Simulation summary

HgZn2S2Se [Imm2] by SCAN → calculated Eg 1.0 eV
Ag3SBr [R3] by vdW-DF-cx (remark: doubtful) → hole effective mass mh* harmonically averaged over directions 1.118 m_e